First-principles data

## V4WRh in No. 12
r2SCAN meta-GGA results
single-crystal elastic constant C11: 386 GPa
single-crystal elastic constant C12: 169 GPa
single-crystal elastic constant C13: 157 GPa
single-crystal elastic constant C22: 377 GPa
single-crystal elastic constant C23: 168 GPa
single-crystal elastic constant C33: 396 GPa

## beta-Nb3Br8
r2SCAN+rVV10 results
single-crystal elastic constant C11: 104 GPa
single-crystal elastic constant C12: 27.7 GPa
single-crystal elastic constant C13: 8.6 GPa
single-crystal elastic constant C33: 35.3 GPa
single-crystal elastic constant C44: 7.1 GPa
single-crystal elastic constant C14: 0.7 GPa

## La6C2NS3 in C2/m
r2SCAN meta-GGA results
single-crystal elastic constant C46: 13.6 GPa

## Co2As2O7 in Cm
r2SCAN+U results
single-crystal elastic constant C11: 120 GPa
single-crystal elastic constant C12: 81.2 GPa
single-crystal elastic constant C13: 94.1 GPa
single-crystal elastic constant C22: 169 GPa
single-crystal elastic constant C23: 110 GPa
single-crystal elastic constant C33: 202 GPa

## LiH4IO6·H2O in No. 2
r2SCAN+rVV10 results
single-crystal elastic constant C45: 3.2 GPa
single-crystal elastic constant C46: -4.3 GPa
single-crystal elastic constant C56: 4.2 GPa

## Ga-jadeite (NaGaSi2O6)
r2SCAN meta-GGA results
single-crystal elastic constant C46: 11.6 GPa

## Tb2Mg3Ni2 in No. 65
r2SCAN meta-GGA results
single-crystal elastic constant C11: 73.5 GPa
single-crystal elastic constant C12: 43.9 GPa
single-crystal elastic constant C13: 57.8 GPa
single-crystal elastic constant C22: 77.5 GPa
single-crystal elastic constant C23: 33.9 GPa
single-crystal elastic constant C33: 76.3 GPa

## Ba6PdSe5 in C2/m
r2SCAN+rVV10 results
single-crystal elastic constant C46: 10.7 GPa

## ordered Ba0.5Ca0.5Sn in No. 63
r2SCAN meta-GGA results
single-crystal elastic constant C11: 75.3 GPa
single-crystal elastic constant C12: 20.7 GPa
single-crystal elastic constant C13: 25.3 GPa
single-crystal elastic constant C22: 46.1 GPa
single-crystal elastic constant C23: 15.7 GPa
single-crystal elastic constant C33: 82.3 GPa

## TaMnPd6 in P4/mmm
r2SCAN meta-GGA results
single-crystal elastic constant C11: 270 GPa
single-crystal elastic constant C12: 150 GPa
single-crystal elastic constant C13: 146 GPa
single-crystal elastic constant C33: 258 GPa
single-crystal elastic constant C44: 108 GPa
single-crystal elastic constant C66: 112 GPa

## SrAg2SnSeS3 in P1
r2SCAN+rVV10 results
single-crystal elastic constant C11: 64.3 GPa
single-crystal elastic constant C12: 33.1 GPa
single-crystal elastic constant C13: 38.7 GPa
single-crystal elastic constant C22: 58.4 GPa
single-crystal elastic constant C23: 37.1 GPa
single-crystal elastic constant C33: 77.8 GPa

## Y3MgSc3S8 in No. 166
r2SCAN meta-GGA results
single-crystal elastic constant C11: 159 GPa
single-crystal elastic constant C12: 45.0 GPa
single-crystal elastic constant C13: 61.7 GPa
single-crystal elastic constant C33: 147 GPa
single-crystal elastic constant C44: 73.8 GPa
single-crystal elastic constant C14: -22.3 GPa

## Ti4NiAg in No. 123
r2SCAN meta-GGA results
single-crystal elastic constant C11: 222 GPa
single-crystal elastic constant C12: 67.0 GPa
single-crystal elastic constant C13: 111 GPa
single-crystal elastic constant C33: 158 GPa
single-crystal elastic constant C44: 78.5 GPa
single-crystal elastic constant C66: 43.2 GPa

## Y2NiZn3 in No. 25
r2SCAN meta-GGA results
single-crystal elastic constant C44: 26.6 GPa
single-crystal elastic constant C55: 33.2 GPa
single-crystal elastic constant C66: 36.7 GPa

## VFeIrGa in No. 216
r2SCAN meta-GGA results
single-crystal elastic constant C11: 266 GPa
single-crystal elastic constant C12: 188 GPa
single-crystal elastic constant C44: 125 GPa

## Y4Au9Al13 in No. 187
r2SCAN meta-GGA results
single-crystal elastic constant C11: 165 GPa
single-crystal elastic constant C12: 96.2 GPa
single-crystal elastic constant C13: 88.3 GPa
single-crystal elastic constant C33: 168 GPa
single-crystal elastic constant C44: 56.2 GPa

## Fe3Pt7 in No. 12
r2SCAN meta-GGA results
single-crystal elastic constant C44: 106 GPa
single-crystal elastic constant C55: 77.6 GPa
single-crystal elastic constant C66: 92.4 GPa
single-crystal elastic constant C15: 24.0 GPa
single-crystal elastic constant C25: 5.4 GPa
single-crystal elastic constant C35: -22.8 GPa

## Ba2CaCuCr2F14 in C2/c
r2SCAN+U results
single-crystal elastic constant C46: 0.1 GPa

## Sc3TaO7 in No. 63
r2SCAN meta-GGA results
single-crystal elastic constant C11: 282 GPa
single-crystal elastic constant C12: 98.9 GPa
single-crystal elastic constant C13: 148 GPa
single-crystal elastic constant C22: 363 GPa
single-crystal elastic constant C23: 111 GPa
single-crystal elastic constant C33: 333 GPa

## Ta2WMo2Si3 in Ibam
r2SCAN meta-GGA results
single-crystal elastic constant C11: 468 GPa
single-crystal elastic constant C12: 164 GPa
single-crystal elastic constant C13: 150 GPa
single-crystal elastic constant C22: 458 GPa
single-crystal elastic constant C23: 144 GPa
single-crystal elastic constant C33: 405 GPa

## MnTeO4 in No. 13
r2SCAN+U results
single-crystal elastic constant C44: 70.0 GPa
single-crystal elastic constant C55: 65.6 GPa
single-crystal elastic constant C66: 69.2 GPa
single-crystal elastic constant C15: 18.8 GPa
single-crystal elastic constant C25: 3.2 GPa
single-crystal elastic constant C35: 32.8 GPa

## TbOsB2 in No. 62
r2SCAN meta-GGA results
single-crystal elastic constant C11: 369 GPa
single-crystal elastic constant C12: 94.8 GPa
single-crystal elastic constant C13: 139 GPa
single-crystal elastic constant C22: 425 GPa
single-crystal elastic constant C23: 156 GPa
single-crystal elastic constant C33: 381 GPa

## Ti6AuAl5 in No. 10
r2SCAN meta-GGA results
single-crystal elastic constant C46: -33.5 GPa

## Ti2WRh9 in No. 160
r2SCAN meta-GGA results
single-crystal elastic constant C11: 478 GPa
single-crystal elastic constant C12: 171 GPa
single-crystal elastic constant C13: 158 GPa
single-crystal elastic constant C33: 514 GPa
single-crystal elastic constant C44: 116 GPa
single-crystal elastic constant C14: -8.5 GPa